DFT results

According to GGA-PBEsol, K$_{4}$ICl$_{7}$ [P1] (remark: doubtful) has a mean electron mass of 1.04 electron masses.